First-principles data

Sc2Au2Zn3 (space group C2/m), +2.4% biaxial strain in the (100) plane
functional: PET-OMAD-S (machine-learned potential)
strain energy Es: 8.332 meV atom⁻¹
avg. in-plane stress (+ = tension): 3.133 GPa

Cu₂UP₂O₁₀ (space group No. 12), +3% biaxial strain in the (010) plane
functional: GGA-PBEsol
magnetization M: 0.00 Bohr magnetons per atom

CuFe₄Sc₅ (space group No. 123)
functional: HSEsol
calculated band gap Eg: 0.00 eV

Ni₃CaSiGe₃O₁₂ (space group No. 148)
functional: r²SCAN
average volume per atom: 9.2 Å^3/atom

LiPt₈ (space group No. 139)
functional: HSE
calculated band gap Eg: 0.00 eV

OsBaN₃ (space group No. 26)
functional: HSE
electronic DOS in a window of about ±0.2 eV centered on the Fermi energy: 0.133 states/eV per atom

InGa₅N₆ (space group No. 25)
functional: GFN1-xTB (tight binding)
θD^el: 410.0 K

Ta₃AlC₄ (space group No. 12)
functional: r²SCAN
ΔEf: -0.52 eV/atom

B₄NP₂As (space group No. 156), at 10 GPa
functional: PET-MAD-S 1.6 (machine-learned potential)
average volume per atom: 10.3 Å^3/atom

Bi₂Ti₃ZrP₂ (space group No. 156)
functional: HSE
remark: doubtful: it includes the strain energy of another functional's geometry
ΔEf: -0.92 eV/atom

Zn₈Mn₃Hf (space group No. 156)
functional: MS1
remark: doubtful: it includes the strain energy of another functional's geometry
ΔEf: -0.09 eV/atom

Sc8Fe3RuPd4 (space group I4/mmm)
functional: GGA-PBEsol
electronic DOS in a window of about ±0.4 eV centered on the Fermi energy: 0.464 states/eV per atom

Ca3BeGe6 (space group Pm)
functional: r2SCAN-L
remark: doubtful: it includes the strain energy of another functional's geometry
ΔEf: -0.25 eV/atom

MoZrTi₂S₈ (space group No. 10), -2.25% uniaxial strain along [100]
functional: r2SCAN+rVV10
electronic DOS in a window of about ±0.4 eV centered on the Fermi energy: 0.301 states/eV per atom
spin polarisation near the Fermi level: 30.69 %
maximum local spin moment: 1.299 μB

Bi₂SnGaAl (space group No. 129)
functional: AM05
average volume per atom: 26.0 Å^3/atom

Ti₃Ge (space group No. 223)
functional: DFT-LDA
remark: without LO-TO splitting
top zone-centre optical mode: 321 cm-1

C₈H₂₆Al₂N₄ (space group No. 2)
functional: HSE
calculated band gap Eg: 4.99 eV

PtSrH₄ (space group No. 71)
functional: HSE
electron effective mass m*: 0.30 m_e

AuLiRb₂H₆ (space group No. 139), -0.5% uniaxial strain along [100]
functional: GGA-PBEsol
average volume per atom: 15.2 Å^3/atom

MnMgRb₂F₆ (space group No. 225), spins alternating (111) planes
functional: r2SCAN-L
remark: doubtful: it includes the strain energy of another functional's geometry
energy relative to the FM-initialized state: -3.68 meV per Mn atom

Au₈TaZr₃ (space group No. 71)
functional: GGA-PBEsol
ΔEf: -0.48 eV/atom

Ni₉Co₂Fe (space group No. 123), at 2 GPa
functional: HSEsol
calculated band gap Eg: 0.00 eV

Pd₆ReMg (space group No. 107)
functional: PET-OMat-S (machine-learned potential)
ΔEf: -0.17 eV/atom

Cu₄PtSr (space group No. 187)
functional: TM
average volume per atom: 15.9 Å^3/atom